| formula | case | functional | remark | isotropic hyperfine coupling constant of ¹⁷⁷Hf [MHz] | dipolar ¹⁷⁷Hf hyperfine coupling constant T (A∥ = a_iso + 2T) [MHz] |
|---|---|---|---|---|---|
| monoclinic HfO2 | defect pair of a Nb atom occupying a Hf lattice site and a La atom occupying a Hf lattice site, charge +1, spin 1/2, about C1 symmetry, nucleus: Hf with 7 O at 2.03 to 2.28 Å, 2.21 Å from the atom with the most spin | PBEsol on HSE06 geometries | the isotropic part lacks core polarization | -0.40 | 3.01 |